## Cl-decorated Σ13 [001](510) symmetrical tilt boundary in fcc copper, substituting for Cu, 3.07 solute atoms per nm²
LAK + Landauer transport results
remark: the same calculation in r2SCAN missed its lab check on pure metals' clean boundaries; may not be converged
change in specific resistance relative to the clean grain boundary: 0.46 fΩ m²
AR: 0.575 fΩ m²
electron reflection coefficient R (mean): 39.3 %
ballistic Landauer conductance per unit area: 0.6839 ×10¹⁵ S/m²

## gaseous Cu(NH2)(acac), name: (acetylacetonato)(amido)copper
ωB97M-V//ωB97X-D3(BJ) results
remark: not checked against measurements; spin-contaminated
vertical ionization energy: 8.26 eV

## bare Mo(110), reaction MoCl5 → MoCl4* + Cl* at a full inhibitor layer of hexafluoroacetylacetone (enol) (bound by Hhfac → C5HO2F6* + ½ H2; 2.6 per nm²), less one molecule per cell,, 1.54 nm² cell, gas at 10 Pa
transition-state theory on rev-vdW-DF2//r²SCAN+rVV10 results
remark: not checked against measurements; an upper limit; other bonds change too; with estimated vibrations
log₁₀ of the net reaction rate per surface site (s⁻¹) at 250 °C, side reactions ignored: 4.1
log₁₀ of the net reaction rate per surface site (s⁻¹) at 400 °C, side reactions ignored: 4.1
log₁₀ of the net reaction rate per surface site (s⁻¹) at 550 °C, side reactions ignored: 4.0

## amorphous In-Ga-Zn oxide (In:Ga:Zn = 4:2:3), O vacancy holding one H (charge 0; as H on metal; the missing O was bonded to 1 In, 1 Ga and 2 Zn; nearest metals In at 1.7 Å, In at 2.2 Å, In at 2.3 Å, Zn at 2.9 Å and Ga at 3.4 Å)
HSE06 on r²SCAN geometries results
remark: not checked against measurements; a learned potential made the glass; this form is never the stable one in HSE06
standard deviation of the full EPR spectrum due to In, Ga and H hyperfine splittings: 252.8 mT
residual In, Ga and H hyperfine-induced ESR width without the dominant nucleus (SD of the full spectrum about its centre): 62.2 mT
fractional spin participation ratio in a supercell of approximately 170 atoms: 0.053

## aqueous oxidation of the Si-H bond of Si(SiH3)(NH2)(OH)-H (a cluster model of silicon with nitrogen) by HO2⁻, 3 further explicit waters, etchant at 1 mol/L, multistep oxidation
r²SCAN-D4/SMD//B3LYP-D4 results
remark: this method missed its lab check; the change with temperature is unreliable; probably overstates the barrier, as another protonated group would leave first
log10(k_Eyring/s⁻¹) per bond at 80 °C with 1 mol/L etchant: 7.9

## initially clean W(110) after adsorption of 28.3 O atoms per nm², reaction O(g) → O(surface), 0.85 nm² cell
RPBE//r²SCAN+rVV10 results
remark: r2SCAN+rVV10 missed its lab check; a rebuilt layer, which a real surface needn't reach
avg. reaction energy, zero to current coverage: -5.80 eV

## polar Pca2₁ phase of ZrO2 with 3.12 cat.% Ca and compensating vacancies on 1.56% of O sites, (111) film at -1% biaxial strain, one quasi-random Zr31CaO63 cell, uniform polarization reversal with the polar and spacer layers swapping roles
DFT (PBEsol) results
remark: not checked against measurements
polarisation switching barrier: 41.9 meV per formula unit
energy difference between the reversed and initial states at fixed dopant positions: 23.1 meV per formula unit
½ΔP on switching, c-axis component: 51.3 μC/cm²

## conversion of star-type C4* to CCC* by loss of C* on the aluminum-terminated (100) face of RuAl, star-C4: three bare carbon atoms around a fourth
RPBE//rev-vdW-DF2 results
activation energy (E_a) relative to the adsorbed reactant state: 0.19 eV

## free pair of neutral silicon and scandium atoms, lowest electronic state found, spin-unrestricted
scalar-relativistic LDA results
remark: unlike r2SCAN's
N_α − N_β at R = 0.9 Å: 3

## hydroxylated monoclinic HfO2 (-111) facet with 2.3 terminal OH and 2.3 μ-OH groups per nm², F atom (bonded to Xe, and to Hf of the surface) of intact adsorbed XeF2, coverage 0.76 per nm²
PBEsol ΔSCF on r²SCAN+rVV10 geometries results
remark: its lab check passed, but had no case like this; at best metastable, as a reacted form is lower; less sure, as electrons probably drifted into a level that the hole pulls down
F 1s binding energy (referenced to the vacuum level of the adsorbate-free surface, calibrated to one measured line): 690.57 eV

## zinc-blende indium arsenide (F-43m, #216), Sb substituting for In, charge +2, no free-carrier scattering
r²SCAN + T-matrix and Boltzmann transport results
remark: this method missed its lab check on dopants that give free carriers; the defect's scattering is probably a little low; the host's gap nearly or wholly closes in this functional
defect concentration giving Δκ_L/κ_L,0 = −10% at 300 K: 3.7e+19 per cm³
defect concentration giving Δκ_L/κ_L,0 = −50% at 300 K: 8.7e+20 per cm³

## reaction Ni(acac)2* → Ni(acac)* + acac* on Al/Ni-terminated NiAl(110) precovered with 12.2 Al per nm², 1.64 nm² cell, acac: acetylacetonate
harmonic transition-state theory on rev-vdW-DF2 results
remark: this method missed its lab check on clean surfaces' barriers; an adsorbed state may be short-lived; the barrier may be far too high, as the path may not begin at the reactant's lowest pose; the saddle has no imaginary mode on a rigid slab; the saddle is mainly another motion than the bond's breaking; may be too fast, as any rise to the separated fragments isn't counted
lg(k_fwd/s⁻¹) at 200 °C: 9.0
lg(k_fwd/s⁻¹) at 300 °C: 10.0
lg(k_fwd/s⁻¹) at 400 °C: 10.6

## melt-quenched amorphous InGaZnO4 (quench rate 3 K/ps), O atom (bonded to 2 Ga and 1 Zn; to 3 Ga and 1 Zn without the defect; 3.02 Å from the defect) at an O vacancy holding one H (charge +1; as H on metal; the missing O was bonded to 1 Ga and 3 Zn; nearest metals Ga at 1.8 Å, Zn at 1.9 Å, Zn at 2.9 Å, Zn at 3.1 Å and Ga at 3.3 Å)
DFT (r2SCAN) results
remark: such values missed their lab check; a learned potential made the glass; includes a lasting rearrangement of the glass; the sign means little, as η is near 1
¹⁷O QCC (C_Q): 3.75 MHz
quadrupolar asymmetry parameter η_Q: 0.96

## CH3CHC(ads) → CH2CHC(ads) + H(ads) on Al3Sc(111) with mixed Al/Sc termination
r²SCAN+rVV10//rev-vdW-DF2 results
remark: not checked against measurements
ΔE_rxn (species adsorbed separately): 0.24 eV

## dissociation of adsorbed SiFI into SiI* and F* on Si-terminated CoSi2(111)
optB88-vdW//rev-vdW-DF2 results
remark: not checked against measurements
ΔE_rxn (species adsorbed separately): 0.26 eV

## zinc blende Al0.75Sc0.25N with Ca on 12.5% of the cation sites and compensating vacancies on 4.17% of the N sites, stress-free, one quasi-random Al30Sc12Ca6N46 cell
r²SCAN+rVV10 results
cell volume per cation: 24.09 Å3

## a C dangling bond (backed by three Si) near the interface of SiO2 on 4H-SiC(1-100), 0.4 Å into the 4H-SiC from interface 1
HISS results
remark: one site in one model; the same calculation in HSE06 failed its lab check
ε(0/-1) − E_VBM, 4H-SiC: 2.25 eV

## diamond-cubic Ge (Fd-3m), Cr on Ge's site, net spin 3 μB at charge -1 and 4 μB at charge -2
DD-r²SCAN results
remark: the carrier changes its orbital on the way; one charge would lose its carrier to a band; this level is far from its measurements; from an extrapolated curve; such barriers missed their lab check, and real ones can be far lower
classical thermal barrier for electron capture from the 1D configuration-coordinate model, starting charge state -1: 0.08 eV
classical hole-capture energy barrier from the crossing of the configuration-coordinate curves, initial charge -2: 1.02 eV

## amorphous SiO2 with 4.1 OH per nm², reaction O-H* + RuO4 → O-RuO3(OH)* at a full inhibitor layer of CF3COOH (bound by CF3COOH + OH* → C2O2F3* + H2O; 3.4 per nm²), 1.45 nm² cell
r²SCAN+rVV10 results
remark: not checked against measurements; one patch of a glass that a learned potential made; the slab has a lower form
saddle-point energy relative to the isolated reactants: 1.36 eV
energy barrier with respect to the adsorbed state: 1.82 eV
transition-state destabilization by the inhibitor (positive if raised), inhibited minus uninhibited surface at their respective best sites: 0.72 eV
energy of the adsorbed products relative to the separated reactants: 1.25 eV

## Pt(MeCp)Me3 adsorbed on bare Rh(111), coverage 1.01 per nm², intact
r²SCAN+rVV10 results
remark: this method missed its lab check; partly dissociated, with a bond stretched by over 18%
electronic adsorption energy ΔE_ads, exothermic negative: -2.48 eV

## reaction Ru(chd)(CO)3* + O* → Ru(chd)(CO)2* + CO2* on Ru(0001), chd: 1,3-cyclohexadiene
rev-vdW-DF2 results
remark: this method puts whole depositions too far uphill
ΔE_rxn (species adsorbed separately): 0.87 eV

## gaseous NS, name: nitrogen monosulfide
ωB97X-D3(BJ) results
vibrational zero-point energy: 0.082 eV
harmonic vibrational frequency: 1321 cm-1

## SiF adlayer on Si-terminated C54-TiSi2(111), 1.36 nm² cell
rev-vdW-DF2 results
work function of the adsorbate-covered surface at 0.7 per nm²: 4.83 eV
layer-averaged Bader charge of the adsorbates at a surface density of 0.7 nm⁻²: -0.34 e
work function of the adsorbate-covered surface at 8.8 per nm²: 6.06 eV
layer-averaged Bader charge of the adsorbates at a surface density of 8.8 nm⁻²: -0.15 e

## In-Zn-O in the amorphous phase (In:Zn at. ratio 1:2), Zn atom (bonded to 4 O; 2.58 Å from the defect) at interstitial H (charge +1; as a hydroxyl; nearest metals Zn at 2.4 Å, Zn at 2.6 Å, Zn at 2.6 Å, In at 2.7 Å and In at 2.8 Å)
LAK on r²SCAN geometries results
remark: such values missed their lab check; a learned potential made the glass
zinc-67 quadrupolar coupling C_Q: 19.2 MHz